Computed values

## the reactant complex of the gas-phase abstraction Ru(cymene)(chd) + H → Ru(cyclo[CH2CHCHCHCHCH])(cymene) + H2, doublet; chd: 1,3-cyclohexadiene, cymene: p-cymene
ωB97X-D3(BJ) results
C-H distance (bond that the reaction breaks): 1.10 Å
C-H Mayer bond order (bond that the reaction breaks): 0.94
H-H distance (bond that the reaction forms): 2.59 Å
H-H Mayer bond order (bond that the reaction forms): 0.00

## reactant complex of the gas-phase abstraction Ti(N(CH3)2)4 + OH → Ti(CH3NCH2)(N(CH3)2)3 + H2O, calculated as a doublet
ωB97X-D3(BJ) results
C-H distance (bond that the reaction breaks): 1.10 Å
C-H Mayer bond order (bond that the reaction breaks): 0.94
O-H distance (bond that the reaction forms): 2.33 Å
O-H Mayer bond order (bond that the reaction forms): 0.00

## vapor-phase oxidative addition (OA) step RhCl(CO) + CH4 → RhH(CH3)Cl(CO)
ωB97X-D3(BJ) results
C-H distance (broken bond, in the product): 2.50 Å
C-H Mayer bond order (broken bond, in the product): 0.04
Rh-C distance (new bond in the product): 2.01 Å
Rh-C Mayer bond order (new bond in the product): 1.08
Rh-H distance (new bond in the product): 1.50 Å
Rh-H Mayer bond order (new bond in the product): 0.96

## Cl + SiH3N(CH3)2 → HCl + SiH3N(CH2)(CH3) (abstraction, gas phase)
ωB97X-D3(BJ) results
C-H distance (reacting bond in the first reactant): 1.11 Å
C-H Mayer bond order (reacting bond in the first reactant): 0.96
Hirshfeld charge on the C at the reaction site in the first reactant: -0.06 e

## transition state of the gas-phase abstraction Ru(PhEt)(chd) + H → Ru(cyclo[CH2CHCHCHCHCH])(PhEt) + H2, doublet path; PhEt: ethylbenzene, chd: 1,3-cyclohexadiene
ωB97X-D3(BJ) results
C-H distance (breaking bond): 1.29 Å
C-H Mayer bond order (breaking bond): 0.55
H-H distance (forming bond): 1.00 Å
H-H Mayer bond order (forming bond): 0.40

## reactant complex of the gas-phase abstraction Ru(EtCp)(dmpd) + H → Ru(cyclo[C(CH2CH2)CHCHCHCH])(dmpd) + H2, doublet; dmpd: 2,4-dimethylpentadienyl
ωB97X-D3(BJ) results
C-H distance (bond that the reaction breaks): 1.10 Å
C-H Mayer bond order (bond that the reaction breaks): 0.97
H-H distance (bond that the reaction forms): 2.56 Å
H-H Mayer bond order (bond that the reaction forms): 0.00

## reactant complex of the gas-phase abstraction Ru(PhEt)(chd) + OH → Ru(cyclo[C(CH2CH2)CHCHCHCHCH])(chd) + H2O, doublet; PhEt: ethylbenzene, chd: 1,3-cyclohexadiene
ωB97X-D3(BJ) results
C-H distance (bond that the reaction breaks): 1.10 Å
C-H Mayer bond order (bond that the reaction breaks): 0.97
O-H distance (bond that the reaction forms): 3.10 Å
O-H Mayer bond order (bond that the reaction forms): 0.00

## entrance-channel complex of the gas-phase Ga(CH3)3 + OH → Ga(CH2)(CH3)2 + H2O abstraction, calculated as a doublet
ωB97X-D3(BJ) results
C-H distance (bond that the reaction breaks): 1.09 Å
C-H Mayer bond order (bond that the reaction breaks): 0.96
O-H distance (bond that the reaction forms): 3.02 Å
O-H Mayer bond order (bond that the reaction forms): 0.00

## gaseous CHF2Br, name: bromodifluoromethane
ωB97X-D3(BJ) results
C-H distance: 1.089 Å
C-F distance (center to ligand): 1.341 Å
C-Br distance: 1.929 Å
Br-C-F angle: 110 degrees
Br-C-H angle: 109 degrees
F-C-F angle: 108 degrees

## entrance-channel complex of the gas-phase Zn(CH3)2 + CH3 → Zn(CH2)(CH3) + CH4 abstraction, calculated as a doublet
ωB97X-D3(BJ) results
C-H distance (bond that the reaction breaks): 1.10 Å
C-H Mayer bond order (bond that the reaction breaks): 0.95
C-H distance (bond that the reaction forms): 3.36 Å
C-H Mayer bond order (bond that the reaction forms): 0.00